We ran r2SCAN meta-GGA on Ca3AuZn8 [R3m] and found that its V_zz(Au) is 0.62 ×10²¹ V/m², its asymmetry parameter of the electric field gradient at Au is 0.00, its absolute value of the nuclear quadrupole coupling constant of gold is 8.17 MHz and its frequency of the uppermost Au NQR line is 4.09 MHz.
We ran r2SCAN meta-GGA on HfPt4Cu3 [I4/mmm] and found that its V_zz(Hf) is -13.8 ×10²¹ V/m², its absolute value of the nuclear quadrupole coupling constant of hafnium is 1125 MHz, its frequency of the uppermost Hf NQR line is 241 MHz, its V_zz(Pt) is 17.1 ×10²¹ V/m² and its asymmetry parameter of the electric field gradient at Pt is 0.21.
When La2Pt2Ag [P4/mbm] is calculated with r2SCAN meta-GGA, the V_zz(Pt) is 19.1 ×10²¹ V/m² and the asymmetry parameter of the electric field gradient at Pt is 0.55.
We ran r2SCAN meta-GGA on LaRhIr2B2 [Cmmm] and found that its V_zz(Rh) is -1.85 ×10²¹ V/m².
We ran r2SCAN meta-GGA on SrIrF6 [P-1] and found that its V_zz(Ir) is -41.1 ×10²¹ V/m² and its asymmetry parameter of the electric field gradient at Ir is 0.01.
When Cu2AgAu2Al2 [C2/m] is calculated with r2SCAN meta-GGA, the V_zz(Au) is -6.62 ×10²¹ V/m², the asymmetry parameter of the electric field gradient at Au is 0.93, the absolute value of the nuclear quadrupole coupling constant of gold is 87.6 MHz and the frequency of the uppermost Au NQR line is 49.6 MHz.
We ran r2SCAN meta-GGA on SrLaPdAu [Amm2] and found that its V_zz(Au) is 10.9 ×10²¹ V/m², its asymmetry parameter of the electric field gradient at Au is 0.00, its absolute value of the nuclear quadrupole coupling constant of gold is 145 MHz and its frequency of the uppermost Au NQR line is 72.3 MHz.
We ran r2SCAN meta-GGA on YPd2Pt3 [P6/mmm] and found that its V_zz(Pt) is -16.5 ×10²¹ V/m² and its asymmetry parameter of the electric field gradient at Pt is 0.94.
When Rh2AuIn [P4/mmm] is calculated with r2SCAN meta-GGA, the V_zz(In) is -0.17 ×10²¹ V/m², the absolute value of the nuclear quadrupole coupling constant of indium is 3.14 MHz and the frequency of the uppermost In NQR line is 0.523 MHz.
When Ba4GaBi [C2/c] is calculated with r2SCAN meta-GGA, the V_zz(Ga) is 9.35 ×10²¹ V/m², the asymmetry parameter of the electric field gradient at Ga is 0.08, the absolute value of the nuclear quadrupole coupling constant of gallium is 38.6 MHz, the frequency of the uppermost Ga NQR line is 19.3 MHz, the V_zz(Bi) is 17.4 ×10²¹ V/m² and the asymmetry parameter of the electric field gradient at Bi is 0.33.
When LaMgAuSi2 [I-4m2] is calculated with r2SCAN meta-GGA, the V_zz(Au) is -3.17 ×10²¹ V/m², the asymmetry parameter of the electric field gradient at Au is 0.00, the absolute value of the nuclear quadrupole coupling constant of gold is 42.0 MHz and the frequency of the uppermost Au NQR line is 21.0 MHz.
When RbAuBr2 [R-3m] is calculated with r2SCAN+rVV10, the V_zz(Au) is -37.2 ×10²¹ V/m² and the asymmetry parameter of the electric field gradient at Au is 0.00.